Computed values

Formula & Symmetry & Case & Theory & Remark & E_ads^RPA(OOH) [eV] \\
\hline
Cs1 Ir2 Pt1 Te6(0001) & P-31m & sites: 1 & RPA, on RPBE's structures & relaxed again to a volume 10% larger than its try's & 3.81 \\